Computed values

Hf$_{6}$PtSn (P$\bar{3}$), +4.5% biaxial strain in the (0001) plane
functional: PET-OMat-S (machine-learned potential)
strain energy E$_{s}$: 45.92 meV/atom
average in-plane stress (tensile positive): 7.413 GPa

FeCo$_{3}$B$_{2}$ (Fmm2)
functional: DFT (PBEsol)
formation energy per atom: -0.32 eV atom⁻¹

MnFe4 (C2/m), +3.6% biaxial strain in the (001) plane
functional: optB88-vdW
computed bandgap: 0.00 eV

K$_{2}$NiCl$_{5}$ (I4mm), on the lattice of Rb2NiCl5
functional: DFT-LDA
total magnetic moment per atom: 0.12 μB/atom

ordered TiSbTe$_{0.5}$Se$_{0.5}$ (Imm2), at 1.5 GPa
functional: r2SCAN+rVV10
density of states within about 0.2 eV of the Fermi energy: 0.190 states/eV per atom

CuSc$_{4}$MnSe$_{8}$ (R3m)
functional: PBEsol+DMFT
maximum PM-phase persistent d-shell moment: 4.156 Bohr magnetons
maximum short-time (τ = 0) d-shell moment: 4.247 Bohr magnetons

FePtAs$_{6}$ (C2/m)
functional: r2SCAN meta-GGA
volume: 18.5 A^3/atom

CrZnO$_{2}$ (R$\bar{3}$m), on the lattice of MoZnO2
functional: r2SCAN meta-GGA
computed bandgap: 0.00 eV